Crystal & Symmetry & System & Theory & Remark & Calculated VBM–CBM gap [eV] \\
\hline
tetragonal PdMn & P4/mmm & - & OFR2 & not the ground state & 0.00 \\
monoclinic C$_7$H$_8$N$_4$S & P2$_1$ & under biaxial strain of -1% in the (001) plane & RS-DDH & - & 4.88 \\
triclinic SnMnF$_6$ & P$\bar{1}$ & - & PBEsol+DMFT & - & 4.04 \\
Ni2AgSn4 & R-3m & - & PBEsol+DMFT & - & 0.00 \\